According to DFT-r2SCAN, MgScGaSnN4 (Pm) has an orientationally averaged effective hole mass (harmonic average) of 0.753 mₑ, a polycrystalline shear modulus in the Voigt-Reuss-Hill approximation of 62.51 GPa and an aggregate Young's modulus Y (VRH) of 164.2 GPa.

At the DFT (LDA) level, Ca2ZrGeO6 (Amm2) shows an orientationally averaged effective hole mass (harmonic average) of 1.633 mₑ.

According to rev-vdW-DF2, HfPtSe4 (P2_1/m) has an orientationally averaged effective hole mass (harmonic average) of 0.608 mₑ.

At the DFT-PBEsol level, KLaSn2O6 (P4/mmm) (-1% strain applied along the [001] axis) (remark: doubtful) shows an orientationally averaged effective hole mass (harmonic average) of 2.029 mₑ.

At the GFN1-xTB (tight binding) level, MoSeS (P-3m1) (+0.8% (0001) biaxial strain) (remark: doubtful: it relaxed to a cell whose proportions differ from the given one's by over 8%) shows an orientationally averaged effective hole mass (harmonic average) of 1.310 mₑ, a strain-induced change in total energy of 1.281 meV atom⁻¹ and a mean in-plane normal stress in the tension-positive convention of 1.328 GPa.

According to DFT-PBEsol, In2Si2O7 (C2/m) (remark: doubtful) has an orientationally averaged effective hole mass (harmonic average) of 1.989 mₑ.

At the DFT-PBEsol level, ordered ZnS0.8Se0.2 (Imm2) shows an orientationally averaged effective hole mass (harmonic average) of 0.361 mₑ.

According to DFT-PBEsol, NaInO2 (R-3m) (+2.4% biaxial strain in the (0001) plane) (remark: doubtful) has an orientationally averaged effective hole mass (harmonic average) of 3.232 mₑ.

At the DFT-PBE level, Ga3YN4 (Amm2) shows an orientationally averaged effective hole mass (harmonic average) of 1.306 mₑ.

At the r2SCAN+rVV10 level, Pb2ZrTiO6 (P4/mmm) (at p = 2.5 GPa) shows an orientationally averaged effective hole mass (harmonic average) of 0.454 mₑ.

According to DFT-PBEsol, SnGeSi2O8 (Immm) (+1% strain applied along the [100] axis) has an orientationally averaged effective hole mass (harmonic average) of 1.306 mₑ, a strain-induced change in total energy of 1.154 meV atom⁻¹ and a uniaxial tensile stress (negative in compression) of 4.178 GPa.

According to DFT-PBE, cubic BaTiO3 (Pm-3m) (+4.5% strain applied along the [001] axis) (remark: doubtful) has an orientationally averaged effective hole mass (harmonic average) of 1.190 mₑ.

According to DFT-PBEsol, BaSrHfTiO6 (Pmmm) (+1.5% strain applied along the [001] axis) (remark: doubtful) has an orientationally averaged effective hole mass (harmonic average) of 1.241 mₑ.

At the DFT-PBEsol level, Li2ZnTiH8 (P-1) shows an orientationally averaged effective hole mass (harmonic average) of 1.244 mₑ.

According to DFT-PBE, spinel Ni2GeO4 has an orientationally averaged effective hole mass (harmonic average) of 1.575 mₑ and a max. atomic spin moment m_s of 1.600 μB. Measurements on it find an ordered moment of 2.2 μB (spinel, for Ni, neutron diffraction).

At the r2SCAN+D3(BJ) level, In2Ga6Te3Se5 (P3m1) (at p = 1 GPa) shows an orientationally averaged effective hole mass (harmonic average) of 0.232 mₑ.

At the SCAN level, La2GaAlS6 (C2/m) shows an orientationally averaged effective hole mass (harmonic average) of 0.539 mₑ.

At the rev-vdW-DF2 level, ZrWO5 (Pm) shows an orientationally averaged effective hole mass (harmonic average) of 1.836 mₑ.

At the DFT-PBEsol level, YLaSi2O7 (C2) (remark: doubtful) shows an orientationally averaged effective hole mass (harmonic average) of 2.426 mₑ.

According to DFT-PBE, Rb4PtPd (R-3m) has an orientationally averaged effective hole mass (harmonic average) of 1.614 mₑ.

According to LAK, ordered Ge0.1Si0.9 (Cm) (+2% [010] uniaxial strain, lateral dimensions fixed) has an orientationally averaged effective hole mass (harmonic average) of 0.225 mₑ.

According to DFT-PBE, LaOH (Fddd) (at p = 3 GPa) (remark: doubtful) has an orientationally averaged effective hole mass (harmonic average) of 1.147 mₑ.

According to GLLB-SC, CdZnSn2O6 (R3) (-2.4% biaxial strain in the (0001) plane) (remark: doubtful) has an orientationally averaged effective hole mass (harmonic average) of 2.046 mₑ.

At the DFT-PBE level, HgSWO6 (P-42_1m) shows an orientationally averaged effective hole mass (harmonic average) of 3.235 mₑ.